TlRh(SO4)2 [C2/m] was studied in r²SCAN, where its gap slope with pressure equals -0.1 meV/GPa, its calculated gap slope with log volume equals 0.00 eV, its calculated least direct gap slope with log volume equals -0.15 eV and its hydrostatic bulk modulus equals 36.0 GPa.